First-principles data

## lone P adatom on W-terminated WC(0001) with nothing else adsorbed
rev-vdW-DF2 results
remark: the same calculation in r2SCAN+rVV10 missed its lab check on barriers
hopping diffusion barrier in the easiest direction: 0.698 eV

## a single W adatom on two layers of pseudomorphic Rh on Ru(0001)
RPBE results
remark: not checked against measurements; the added element's arrangement is assumed
hopping diffusion barrier in the easiest direction: 0.481 eV

## Mg adatom on bare AlN(10-10)
rev-vdW-DF2 results
remark: the same calculation in r2SCAN+rVV10 missed its lab check on barriers
hopping diffusion barrier in the easiest direction: 0.175 eV
hopping diffusion barrier in the second easiest direction: 0.793 eV

## atomic W on single-layer graphene (isolated adatom)
rev-vdW-DF2 results
remark: the same calculation in r2SCAN+rVV10 missed its lab check on barriers; the saddle is unconfirmed; assumes that the spin changes freely along the path; functionals disagree on its spin
hopping diffusion barrier in the easiest direction: 0.072 eV

## isolated Ti adatom on Rh(111) under 3% biaxial tensile strain
r2SCAN+rVV10 results
remark: not checked against measurements; the slab's magnetism may be an artefact
hopping diffusion barrier in the easiest direction: 0.314 eV

## adsorbed Co monomer on a pseudomorphic Cu double layer on Ir(111)
RPBE results
remark: not checked against measurements; the added element's arrangement is assumed
hopping diffusion barrier in the easiest direction: 0.037 eV
barrier for exchange with a surface atom: 0.445 eV

## single Bi adatom on the Cu(110) surface
r2SCAN+rVV10 results
remark: this method missed its lab check on barriers
hopping diffusion barrier in the easiest direction: 0.285 eV
hopping diffusion barrier in the second easiest direction: 1.374 eV

## single Y adatom on the Ag(111) surface
r2SCAN+rVV10 results
remark: this method missed its lab check on barriers
hopping diffusion barrier in the easiest direction: 0.020 eV